hexagonal Zr4AuC3 [P63/mmc]; DFT (r2SCAN); formation energy: -0.91 eV/atom